{"formula": "Ga2B5N6P", "sg": "R3m, No. 160", "xc": "DFT-r2SCAN", "volume [Å³/atom]": 8.3}
{"formula": "LuCsS2", "sg": "R-3m, No. 166", "xc": "DFT-PBEsol", "computed band gap [eV]": 1.85}
{"formula": "Sr3BaO3", "sg": "Imm2, No. 44", "case": "-0.5% biaxial strain in the (001) plane", "xc": "BEEF-vdW", "remark": "doubtful", "mean electron mass [m_e]": 0.32}
{"formula": "AlPt2Mg", "sg": "P4/mmm, No. 123", "case": "-0.5% uniaxial strain along [001]", "xc": "DFT-PBEsol", "density of states within about 0.2 eV of the Fermi level [states/eV per atom]": 0.288, "mean Fermi velocity [10⁵ m/s]": 7.197, "energy relative to the unstrained cell [meV/atom]": 0.176, "uniaxial stress, positive in tension [GPa]": -0.614}
{"formula": "Sn3Co8Cu4Si", "sg": "R-3m, No. 166", "case": "at 4 GPa", "xc": "PET-OMat-S (machine-learned potential)", "volume [Å³/atom]": 12.3}
{"formula": "SrMnAs2", "sg": "I4/mmm", "case": "at 1.5 GPa", "xc": "DFT-r2SCAN", "largest spin moment on one atom [μB]": 3.577}
{"formula": "Ag2Ta", "sg": "Immm, No. 71", "xc": "DFT-r2SCAN", "elastic Debye temperature [K]": 246.2}
{"formula": "SbS3", "sg": "P-1, No. 2", "case": "on the lattice of VS3", "xc": "rVV10", "computed band gap [eV]": 0.00}
{"formula": "Bi2InS4I", "sg": "C2/m", "xc": "HLE17", "mean electron mass [m_e]": 0.46}
{"formula": "zinc blende MgTe", "xc": "mBJ", "median energy of the optical transitions [eV]": 5.723}
{"formula": "SnHf3Cd4O12", "sg": "P-1, No. 2", "case": "+3% uniaxial strain along [001], other dimensions held", "xc": "DFT-r2SCAN", "onset of strong absorption (10 per μm) [eV]": 4.014, "reflectance at 589 nm [%]": 13.95, "refractive index at 589 nm": 2.192, "extinction coefficient at 589 nm": 0.000, "refractive index at 193 nm": 2.495, "extinction coefficient at 193 nm": 1.128}
{"formula": "C46H54Si2", "sg": "P-1", "xc": "DD-RSH-CAM", "computed smallest direct gap [eV]": 2.620}
{"formula": "Ti2TaV3C4", "sg": "P-3m1", "case": "at 12 GPa", "xc": "r²SCAN+rVV10", "density of states within about 0.2 eV of the Fermi level [states/eV per atom]": 0.427, "spin polarisation near the Fermi level [%]": 12.73, "largest spin moment on one atom [μB]": 0.735}
{"formula": "Al5Cu2Ni2Rh", "sg": "P4mm, No. 99", "case": "+1% biaxial strain in the (001) plane", "xc": "r²SCAN+SOC", "remark": "doubtful", "energy relative to the unstrained cell [meV/atom]": 1.347}
{"formula": "InCsAs", "sg": "C2/m, No. 12", "xc": "DFT-PBEsol", "lowest optical phonon at the zone centre (negative if imaginary) [cm⁻¹]": 48.77}
{"formula": "HgCu2SiS3Se", "sg": "Cm, No. 8", "xc": "DFT-PBEsol", "transverse speed of sound in a polycrystal [km/s]": 2.254, "elastic Debye temperature [K]": 279.5}
{"formula": "AgTiHf", "sg": "I4mm, No. 107", "xc": "MS-PBEl", "density of states within about 0.2 eV of the Fermi level [states/eV per atom]": 0.440, "mean Fermi velocity [10⁵ m/s]": 4.186}
{"formula": "Cd2Sn2Se3Te", "sg": "C2/m, No. 12", "case": "at 1.5 GPa", "xc": "DFT-r2SCAN", "lattice constant a [Å]": 13.78, "lattice constant b [Å]": 4.212, "lattice constant c [Å]": 7.209, "density [g/cm³]": 6.672, "mean distance to the nearest neighbour [Å]": 2.862, "shortest distance from Te to its first shell of neighbours [Å]": 3.006}
{"formula": "FeHfAs", "sg": "P-62m, No. 189", "xc": "DFT-PBEsol", "remark": "not the ground state", "transverse speed of sound in a polycrystal [km/s]": 2.388, "elastic Debye temperature [K]": 325.8}
{"formula": "Au5Fe2Si", "sg": "Pbam, No. 55", "case": "on the lattice of Fe2Rh5Si", "xc": "DFT-PBEsol", "net moment [μB/atom]": 0.61}
{"formula": "PtLa4O8", "sg": "Cmmm, No. 65", "case": "at 1.5 GPa", "xc": "DFT-HSE06", "computed band gap [eV]": 3.27}
{"formula": "PbHgCu2S3Se", "sg": "Cm, No. 8", "xc": "vdW-DF2", "energy of formation [eV/atom]": -0.28}
{"formula": "TlAgNa2F6", "sg": "R3, No. 146", "case": "at 5 GPa", "xc": "DD-RSH-CAM", "computed band gap [eV]": 5.65}
{"formula": "C12H30I4N2", "sg": "C2/m", "xc": "PBEsol+D3(BJ)", "computed smallest direct gap [eV]": 2.072}